- Y2Te3 (space group Fddd), (010) surface, 12.1 Å film: HSE06 hybrid DFT E_vac − E_VBM 5.49 eV
- Cd3Hg2S5 (100) (space group Imm2), 8.3 Å film: r2SCAN meta-GGA surface energy per unit area 0.36 J m⁻²
- GdPt2Si2 (100) (space group P4/nmm), 6.3 Å film: BEEF-vdW average DOS within approximately ±0.2 eV of the Fermi level 0.819 states/eV per atom, electron spin polarization in an energy window around E_F -11.81 %, largest local spin magnetic moment μ_spin 6.755 μB
- Ta5W4Ru (110) (space group P4/mmm), 4.5 Å film: r2SCAN meta-GGA average DOS within approximately ±0.2 eV of the Fermi level 1.225 states/eV per atom
- Sc4Ir2Rh (10-11) (space group R-3m), 7.6 Å film: HSE06 hybrid DFT calculated E_gap 0.00 eV
- Ce2N2Se (11-20) (space group P-3m1), 3.9 Å film: DFT (PBEsol) surface energy per unit area 1.00 J m⁻²
- KGeTe3 (space group P-1), (001) surface, 19.6 Å film: HSE06 hybrid DFT nearest-neighbor distance averaged over all atoms 2.802 Å, vertical distance between the film's topmost and bottommost nuclei 17.68 Å, shortest interatomic distance d_min 2.533 Å
- Ga2Al3N5 (space group C2/m): HSE06 hybrid DFT cell parameter a 9.187 Å, b-axis lattice constant 4.103 Å, c-axis length 6.493 Å, calculated density 5.571 g cm⁻³, nearest-neighbor distance averaged over all atoms 2.026 Å, conventional unit cell angle β 135.0 degrees
- Ti3Ir2Pt, (101) surface slab, about 11 Å thick ({301} on the underlying tetragonal axes): HSE06 hybrid DFT work function 4.04 eV
- W6P5N (space group P-62m): SevenNet-l3i5 (machine-learned potential) shear modulus (VRH average) 96.54 GPa, Young's modulus E in the Hill approximation 255.1 GPa, maximum zone-centre vibrational frequency of the computational cell 473.3 1/cm, excess enthalpy over a mechanical mixture of P-6m2 WN and P-6m2 WP 115.5 meV atom⁻¹, ν_H 0.321, v_L (polycrystal) 5.298 km/s
- BaAu2Ga2 (space group I4/mmm), neutral Ga-on-Au antisite, 25-atom cell: DFT (PBEsol) average DOS within approximately ±0.4 eV of the Fermi level 0.498 states/eV per atom
- BeHg3S4 (100) (space group I-42m), 5.6 Å film: HSE06 hybrid DFT nearest-neighbor distance averaged over all atoms 2.211 Å, vertical distance between the film's topmost and bottommost nuclei 6.198 Å, shortest interatomic distance d_min 2.073 Å